First-principles data

Compound	System	Method	Remark	Result
amorphous Si₃N₄ with NH₂ and NH (rearranged, 1.7 HF adsorbed per nm²)	reaction HF(g) → HF(surface, split or whole), 1.16 nm² surface cell	rev-vdW-DF2//r2SCAN+rVV10	not checked against measurements; a rebuilt layer, which a real surface needn't reach; its edge-sharing tetrahedra may be unusually reactive; one patch of a glass that a learned potential made	average reaction energy from zero to this coverage -2.58 eV; mean energy change of the reaction on going from 0.9 nm⁻² to this coverage -2.45 eV
initially bare Si0.5Ge0.5(100), with buckled dimers (p(2×2)), after adsorbing 13.1 Br per nm²	reaction 1/2 Br2(g) → Br(surface), 1.23 nm² surface cell	HSE06//r2SCAN+rVV10	r2SCAN+rVV10 missed its lab check on metals; a rebuilt layer, which a real surface needn't reach; one random arrangement of the alloy	average reaction energy from zero to this coverage -1.40 eV; mean energy change of the reaction on going from 9.8 nm⁻² to this coverage -1.12 eV
OH-terminated amorphous SiO₂ (restructured, HF uptake of 2.8 molecules nm⁻²)	reaction HF(g) → HF(surface, split or whole), 1.45 nm² surface cell	RPA@PBEsol//r2SCAN+rVV10	not checked against measurements; a rebuilt layer, which a real surface needn't reach; one patch of a glass that a learned potential made	average reaction energy from zero to this coverage -0.85 eV
initially bare TiN(111), ending in Ti, after replacing 3.2 N per nm² by 3 Cl each	reaction N(surface) + 3 HCl(g) → 3 Cl(surface) + NH3(g), 0.93 nm² cell	r2SCAN+rVV10	not checked against measurements; r2SCAN+rVV10's magnetism here may be an artefact	average reaction energy from zero to this coverage -5.86 eV; mean energy change of the reaction on going from 1.1 nm⁻² to this coverage -5.62 eV